Calculated properties

- amorphous In-Ga-Zn-O (In:Ga:Zn = 10:1:1), In atom (neighbours O at 2.08, 2.12, 2.14, 2.17 and 2.26 Å; nearest metal Zn at 2.92 Å; 2.4 Å from the defect) at an O vacancy (charge +2; the missing O was bonded to 4 In; nearest metals In at 2.1 Å, In at 2.4 Å, In at 2.4 Å, In at 2.7 Å and In at 3.6 Å): LAK ΔSCF on r²SCAN geometries (remark: not checked against measurements; a learned potential made the glass; without the cell's charged background, about 0.2 eV higher per unit of positive charge) In 3d BE shift vs. mean In BE of the defect-free film 0.20 eV
- a-InGaO (In:Ga = 2:1), metal with a share of the trapped electrons at interstitial H (charge -1; with two electrons trapped on metals): r²SCAN ΔSCF (remark: not checked against measurements; a learned potential made the glass; without the cell's charged background, about 0.2 eV higher per unit of positive charge; some sites may ionize in a larger cell; some sites aren't minima in HSE06; some sites include a lasting rearrangement of the glass; most sites are probably less stable than at charge +1) mean In 3d core-level binding-energy shift over 48 In sites (relative to the In mean in the defect-free film) -0.43 eV, lower end of the range of In 3d binding-energy shifts ΔEb at 48 In sites (zero at the In mean of the film without defects) -1.19 eV, XPS binding-energy shift of In 3d from the indium average in the defect-free film (highest value among 48 sites where the probed atom is In) 0.11 eV, ΔEB(In 3d) relative to the In average in the defect-free film (mean of the 8 sites coordinated to 3 O) -0.54 eV, ΔEB(In 3d) relative to the In average in the defect-free film (mean of the 27 sites coordinated to 4 O) -0.41 eV, ΔEB(In 3d) relative to the In average in the defect-free film (mean of the 12 sites coordinated to 5 O) -0.37 eV